DFT results

With r2SCAN+rVV10, we obtain for the reaction Sb(CH3)3(g) → Sb(CH3)2* + CH3* (dissociative adsorption; Sb(CH3)2 goes to the P atom and CH3 to the In atom) at two top atoms that face each other across a trough (bare In and bare P) on pristine InP(110) (calculated in a cell of 1.47 square nanometers) a Sb-P distance at the transition state (a bond that the reaction forms) of 2.78 Å, a C-In distance at the transition state (a bond that the reaction forms) of 2.48 Å and a Sb-C distance at the transition state (a bond that the reaction breaks) of 2.60 Å.